PBEsol predicts that a cubic C(110) slab [Fd-3m] (5.0 Å thick hydrogen-passivated film) has a valence band maximum below the vacuum level of 3.5 eV.

RPBE predicts that a wurtzite AlAs(10-10) slab (6.9 Å thin film) has a valence band maximum below the vacuum level of 5.3 eV. When AlAs (F-43m) is measured, the ionisation energy is 6 eV.

LDA predicts that a sheet of Zr2SnPtSe8 has a valence band maximum below the vacuum level of 5.6 eV.

HSEsol predicts that a sheet of orthorhombic O1 Sn1 [Pmn21] (2L) has a valence band maximum below the vacuum level of 5.8 eV. When O1 Sn1 (P4/nmm) is measured, the ionisation energy is 4.65 eV (film, p-type, measured in air, photoelectron spectroscopy in air).

r2SCAN+D3(BJ)-ATM predicts that a sheet of monoclinic ordered InSe0.5S0.5 [Cm] (2L) (remark: doubtful) has a valence band maximum below the vacuum level of 6.2 eV.

r²SCAN predicts that a sheet of Bi2 O1 S2 has a valence band maximum below the vacuum level of 5.5 eV.

PBE gives a pyrite-type HAlO2(001) slab (11.9 Å thin film) a valence band maximum below the vacuum level of 7.0 eV.

PBEsol+U+D3 gives an orthorhombic Ag1 Cu3 O2(110) slab [Cmce] (4.4 Å thin film) (remark: doubtful: the cells may differ in a second way, such as a distortion that only some of them made, so their differences needn't come from the stated change) a valence band maximum below the vacuum level of 5.5 eV.